First-principles data

| formula | symmetry | case | method | remark | result |
|---|---|---|---|---|---|
| cubic diamond (C) | - | As_i, charge +1, 2 unpaired electrons, no free-carrier scattering, 1e20 defects/cm³ | PBEsol (partly with r2SCAN force constants) + T-matrix and Boltzmann transport | the same calculation in r2SCAN missed its lab check on dopants that give free carriers; leaves out scattering by the defect's spin or reorientation; from a small supercell, whose images affect the defect strongly | phonon thermal conductivity at 300 K with mean free paths limited to 20 nm by boundary scattering 57.7 W m-1 K-1; phonon thermal conductivity at 300 K with mean free paths limited to 100 nm by boundary scattering 134 W m-1 K-1; phonon thermal conductivity at 300 K with mean free paths limited to 1000 nm by boundary scattering 217 W m-1 K-1 |
| clean (110) facet of W | - | reaction [CH3S]* + Mo(CO)6 → [CH3S]Mo(CO)5* + CO at a full inhibitor layer of methanethiol (bound by MeSH → CH3S* + ½ H2; 8.1 per nm²), 1.48 nm² cell, gas at 10 Pa | transition-state theory on r2SCAN+rVV10 | not checked against measurements; a higher saddle may lie on the way; from a constrained structure, not a true saddle; with estimated vibrations | Arrhenius activation energy referenced to the adsorbed state at 250 °C 2.86 eV; lg(A/s⁻¹) for the forward reaction of the adsorbed reactant, T = 250 °C 10.0; base-10 logarithm of the unimolecular rate constant from the adsorbed state in s⁻¹ at 250 °C -17.5; log10 of the reactive uptake coefficient at 250 °C -30.8 |
| amorphous Si36F8O68 representing fluorosilicate glass (SiOF) with 7 at.% F | - | reaction Si-F + H2 → Si-H + HF of one molecule with one Si-F bond, at one 1.58 Å bond picked for a low product, with the attacked Si bonded to 1 F and 3 O, and the leaving F to 1 Si | transition-state theory on r2SCAN+rVV10 | not checked against measurements; the glass is a bond-switching model; no tunnelling or back reaction | pre-exponential factor including the ZPE term at 25 °C (log10 of the value in s⁻¹) 11.4; common logarithm of the rate constant in s⁻¹ at T = 400 °C, given a molecule neighboring the bond -9.0; reaction rate per bond at 400 °C in equilibrium with a gas reservoir at 1 bar (log10 of the value in s⁻¹) -14.9; pre-exponential factor including the ZPE term at 400 °C (log10 of the value in s⁻¹) 11.4; common logarithm of the rate constant in s⁻¹ at T = 900 °C, given a molecule neighboring the bond -0.4; reaction rate per bond at 900 °C in equilibrium with a gas reservoir at 1 bar (log10 of the value in s⁻¹) -5.7 |
| a free-standing (100) film of 2 cation layers cut from body-centred tetragonal (P42/mnm) GaN | - | indexed on a 5.5 × 5.5 × 3.2 Å cell, bare | one-shot HSE06 on r2SCAN+rVV10 orbitals and geometries | not checked against measurements; the k-mesh can miss a band edge | average ionization potential of the two surfaces 6.32 eV; electron affinity averaged over both surfaces 2.83 eV; calculated band gap E_g (counting any surface states) 3.49 eV |
| cubic Rh | #225 | in compression along [111], other stresses relaxed | r2SCAN | run without spin, though a magnetic state lies lower at the highest stress | lateral strain ε_lat parallel to [1-10] at 0.8% axial shortening 0.2 %; lateral strain ε_lat parallel to [1-10] at 2% axial shortening 0.5 %; lateral strain ε_lat parallel to [1-10] at 4% axial shortening 1.0 %; lateral strain ε_lat parallel to [1-10] at 6% axial shortening 1.6 %; lateral strain ε_lat parallel to [1-10] at 8% axial shortening 2.4 %; lateral strain ε_lat parallel to [1-10] at 10% axial shortening 3.4 % |
| cubic Cu | #225 | isolated 1.45 nm thick (111) slab, 7 atomic layers | RPBE on rescaled r2SCAN geometries | this method missed its lab check on elements' work functions | electron work function 4.57 eV |
| Pca21-phase HfO2 with lanthanum on 6.25% of its cation sites, 1.56% of its O sites vacant to compensate and a further 3.12% vacant without compensation | - | stress-free, one quasi-random Hf30La2O61 cell | HSE06 | not checked against measurements | lattice constant a 5.268 Å; b lattice parameter 5.051 Å; unit-cell dimension along the c axis 5.095 Å |
| amorphous In-Ga-Zn oxide (In:Ga:Zn = 1:4:1) | - | Ga atom (bonded to 5 O; 3.68 Å from the defect) at interstitial H (charge -1; as a hydroxyl; nearest metals Ga at 2.4 Å, Ga at 2.5 Å, In at 2.6 Å, Ga at 2.7 Å and In at 2.9 Å) | r2SCAN | not checked against measurements; a learned potential made the glass; metals trap two of the electrons, and in HSE06 such forms are almost never as stable as charge +1; includes a lasting rearrangement of the glass; without the cell's charged background, about 0.2 eV higher per unit of positive charge; with the core hole its sign may differ | Ga 1s binding energy shift in the initial-state approximation, relative to the Ga mean in the pristine film -0.54 eV; defect-induced initial-state shift in the Ga 1s binding energy of the same atom -0.29 eV |
| gas-phase dissociative attachment (e + Si2H5(NiPr2) → SiH3⁻ + SiH2(NiPr2)) | - | parent molecule: (diisopropylamino)disilane | B2GP-PLYP-D3(BJ)//ωB97X-D3(BJ) | not checked against measurements | E_th (thermochemical, 0 K) 1.84 eV |
| normal near-interfacial Si-Si bond in a nitrided-SiO2-on-Si structure ((001) orientation) | - | 1.2 Å into the Si from interface 1, total charge +1, reaction: Si-H-Si → Si-Si + H on a nearby anion | r2SCAN | one path at one site in one model; only H's modes are counted; not checked against measurements | ZPE correction to E_a,fwd with ordinary hydrogen (protium) -0.027 eV; ΔE_ZPE‡ (forward, D) -0.019 eV; zero-point shift of the backward barrier, protium -0.180 eV; zero-point energy correction to the reverse barrier for deuterium -0.127 eV; ZPE correction to the reaction energy (H) 0.153 eV; ZPE correction to the reaction energy (D) 0.108 eV |
| quartz (SiO2) | #154 | Li_i, net spin 0 μB at charge +1 and 1 μB at charge 0 | r2SCAN | one charge is never the lowest (negative U); from an extrapolated curve; such barriers missed their lab check, and real ones can be far lower | classical thermal barrier for electron capture from the 1D configuration-coordinate model, starting charge state +1 0.67 eV; Marcus barrier for electron capture in charge state +1 0.67 eV; nonradiative hole capture barrier in the Marcus approximation, charge state 0 before capture 1.09 eV |
| amorphous indium gallium oxide with an atomic In:Ga ratio of 1:2 | - | O atom (neighbours Ga at 1.88 Å (which has 5 O), Ga at 1.91 Å (5 O), In at 2.02 Å (5 O); 2.51 Å from the defect) at an O vacancy holding one H (charge -1; as H on metal; the missing O was bonded to 2 In and 2 Ga; nearest metals Ga at 1.9 Å, Ga at 2.4 Å, In at 2.5 Å, In at 2.6 Å and In at 2.7 Å) | r2SCAN | not checked against measurements; a learned potential made the glass; metals trap two of the electrons, and in HSE06 such forms are almost never as stable as charge +1; without the cell's charged background, about 0.2 eV higher per unit of positive charge; with the core hole its sign may differ | O 1s binding energy shift in the initial-state approximation, relative to the O mean in the pristine film -0.32 eV; defect-induced initial-state shift in the O 1s binding energy of the same atom 0.46 eV |